First-principles data

Q: What does rev-vdW-DF2 give for a 2D sheet of ordered TaS$_{0.5}$Se$_{1.5}$ (space group Pm) (2 monolayers) (remark: doubtful)?
A: The work function φ is 5.75 eV.

Task: estimate the DFT-PBE result for Mn$_{Cd}$ in ordered Cd$_{0.5}$Hg$_{0.5}$S (space group Cm) (12.5% Mn doping, +0.8% biaxial strain in the (10$\bar{1}$0) plane).
Answer: theoretical highest occupied to lowest unoccupied eigenvalue gap 0.069 eV

Task: estimate the r2SCAN+D3(BJ) result for Cd$_{In}$ (site 4 of 8) in ordered InSe$_{0.875}$S$_{0.125}$ (space group Pm) (6.25% Cd-doped).
Answer: unit cell dimension a 6.974 Å, b-axis length 4.027 Å, length of lattice vector c 16.60 Å, mean distance between the dopant and its 4 nearest neighbours 2.669 Å and change in average atomic volume -0.538 %

Q: What does HSE06@PBE give for neutral Vac$_{Te}$ (next to 1 Cd and 3 Zn) in CdSTe$_{2}$Zn$_{2}$ (space group Cm) (cell size N$_{atoms}$ = 36)?
A: The theoretical width of the largest electronic gap close to E$_{F}$ is 1.783 eV and the theoretical highest occupied to lowest unoccupied eigenvalue gap is 1.783 eV.